Simulation summary

According to r2SCAN meta-GGA, Ca2Rh4InSn3 (space group P-4m2) has an orbital-resolved DOS at EF for Ca 3d (eV⁻¹ per Ca atom) of 0.30, an orbital-resolved DOS at EF for Rh 4d (eV⁻¹ per Rh atom) of 0.46, an orbital-resolved DOS at EF for In 5s (eV⁻¹ per In atom) of 0.064, an orbital-resolved DOS at EF for In 5p (eV⁻¹ per In atom) of 0.44, an orbital-resolved DOS at EF for Sn 5s (eV⁻¹ per Sn atom) of 0.050 and an orbital-resolved DOS at EF for Sn 5p (eV⁻¹ per Sn atom) of 0.40. At the r2SCAN meta-GGA level, Hf3V4Fe2 (space group P-1) shows an orbital-resolved DOS at EF for Hf 5d (eV⁻¹ per Hf atom) of 0.48, an orbital-resolved DOS at EF for V 3d (eV⁻¹ per V atom) of 0.76 and an orbital-resolved DOS at EF for Fe 3d (eV⁻¹ per Fe atom) of 0.38. According to r2SCAN meta-GGA, Ni3YSi3 (space group I4/mmm) has an orbital-resolved DOS at EF for Y 4d (eV⁻¹ per Y atom) of 0.42, an orbital-resolved DOS at EF for Ni 3d (eV⁻¹ per Ni atom) of 0.36 and an orbital-resolved DOS at EF for Si 3p (eV⁻¹ per Si atom) of 0.24. At the r2SCAN meta-GGA level, SnIn2Au3 (space group Immm) shows an orbital-resolved DOS at EF for Au 5d (eV⁻¹ per Au atom) of 0.074, an orbital-resolved DOS at EF for In 5s (eV⁻¹ per In atom) of 0.13, an orbital-resolved DOS at EF for In 5p (eV⁻¹ per In atom) of 0.37, an orbital-resolved DOS at EF for Sn 5s (eV⁻¹ per Sn atom) of 0.086 and an orbital-resolved DOS at EF for Sn 5p (eV⁻¹ per Sn atom) of 0.57. According to r2SCAN meta-GGA, Sc3As2Te (space group I4/mmm) has an orbital-resolved DOS at EF for Sc 3d (eV⁻¹ per Sc atom) of 0.54, an orbital-resolved DOS at EF for As 4s (eV⁻¹ per As atom) of 0.002, an orbital-resolved DOS at EF for As 4p (eV⁻¹ per As atom) of 0.061, an orbital-resolved DOS at EF for Te 5s (eV⁻¹ per Te atom) of 0.004 and an orbital-resolved DOS at EF for Te 5p (eV⁻¹ per Te atom) of 0.059. At the r2SCAN meta-GGA level, Hf3MoFe8 (space group R3m) shows an orbital-resolved DOS at EF for Hf 5d (eV⁻¹ per Hf atom) of 0.37, an orbital-resolved DOS at EF for Mo 4d (eV⁻¹ per Mo atom) of 1.10 and an orbital-resolved DOS at EF for Fe 3d (eV⁻¹ per Fe atom) of 0.43. According to r2SCAN+rVV10, La3IrBiO (space group P21/m) has an orbital-resolved DOS at EF for La 5d (eV⁻¹ per La atom) of 0.75, an orbital-resolved DOS at EF for La 4f (eV⁻¹ per La atom) of 0.058, an orbital-resolved DOS at EF for Ir 5d (eV⁻¹ per Ir atom) of 0.089, an orbital-resolved DOS at EF for Bi 6s (eV⁻¹ per Bi atom) of 0.015, an orbital-resolved DOS at EF for Bi 6p (eV⁻¹ per Bi atom) of 0.29 and an orbital-resolved DOS at EF for O 2p (eV⁻¹ per O atom) of 0.048. At the r2SCAN meta-GGA level, Ni2Cu (space group P-3m1) shows an orbital-resolved DOS at EF for Ni 3d (eV⁻¹ per Ni atom) of 1.45 and an orbital-resolved DOS at EF for Cu 3d (eV⁻¹ per Cu atom) of 0.18. At the r2SCAN meta-GGA level, NbPdAl (space group Cmcm) shows an orbital-resolved DOS at EF for Nb 4d (eV⁻¹ per Nb atom) of 0.88, an orbital-resolved DOS at EF for Pd 4d (eV⁻¹ per Pd atom) of 0.25 and an orbital-resolved DOS at EF for Al 3p (eV⁻¹ per Al atom) of 0.28. At the r2SCAN meta-GGA level, Zr6Co16Si7 (space group Fm-3m) shows an orbital-resolved DOS at EF for Zr 4d (eV⁻¹ per Zr atom) of 0.39, an orbital-resolved DOS at EF for Co 3d (eV⁻¹ per Co atom) of 0.44 and an orbital-resolved DOS at EF for Si 3p (eV⁻¹ per Si atom) of 0.20. According to r2SCAN meta-GGA, Ti2VRh (space group P4/mmm) has an orbital-resolved DOS at EF for Ti 3d (eV⁻¹ per Ti atom) of 0.82, an orbital-resolved DOS at EF for V 3d (eV⁻¹ per V atom) of 0.80 and an orbital-resolved DOS at EF for Rh 4d (eV⁻¹ per Rh atom) of 0.39. According to r2SCAN meta-GGA, GaCoSc2C (space group P4/mmm) has an orbital-resolved DOS at EF for Sc 3d (eV⁻¹ per Sc atom) of 0.55, an orbital-resolved DOS at EF for Co 3d (eV⁻¹ per Co atom) of 0.69, an orbital-resolved DOS at EF for Ga 4s (eV⁻¹ per Ga atom) of 0.029, an orbital-resolved DOS at EF for Ga 4p (eV⁻¹ per Ga atom) of 0.35 and an orbital-resolved DOS at EF for C 2p (eV⁻¹ per C atom) of 0.19.